Computed values

Formula	System	Theory	Remark	Change in the electrostatic potential jump, upper minus lower vacuum [mV]	Switchable 2D polarization (half the absolute change in out-of-plane dipole moment per unit area) [pC/m]
HfSSe (S-Hf-Se from the bottom) on HfSe$_2$ bilayer sliding from AbC AcB to AbC BaC stacking	registry given bottom first, anions in caps, strained to a shared lattice constant a	HSE06-D3(BJ) on r²SCAN+rVV10 geometries	not checked against measurements	-51.5	0.228
a bilayer of α-In2Se3-type Al2Te3 (fourfold side down) sliding from AbBcA BcCaB to AbBcA CaAbC stacking	sites lettered from the bottom, anions in capitals	optB86b-vdW	not checked against measurements; rough, as the gap is nearly or fully closed	23.2	0.103
untwisted (0°) bilayer GaSe under in-plane interlayer translation from AbbA BccB to AbbA CaaC	out-of-plane pressure of 2 GPa, stacking labeled bottom to top, anions in uppercase	HSE06-D3(BJ) on r²SCAN+rVV10 geometries	not checked against measurements	59.0	0.261